Calculated properties

HSE06 hybrid DFT predicts that triclinic Nb₃VO₁₀ (P1, no. 1) (remark: doubtful: the cell and its end members may not have kept one structure) has an excess enthalpy over a mechanical mixture of C2/m Nb₂O₅ and C2/m V₂O₅ of 25.44 meV atom⁻¹.